[HSE] GaN, point defect As_N, charge +1, spin 1/2, about C1 symmetry, nucleus: Ga with 3 N at 1.92 to 1.93 Å and 1 As at 2.28 Å, 2.28 Å from the atom with the most spin (remark: the isotropic part lacks core polarization): smallest-magnitude principal value of the ⁶⁹Ga hyperfine tensor = -50.4 MHz, gallium-69 hyperfine parameter along the principal axis of second-strongest coupling = -53.9 MHz, largest-magnitude principal value of the ⁶⁹Ga hyperfine tensor = -55.7 MHz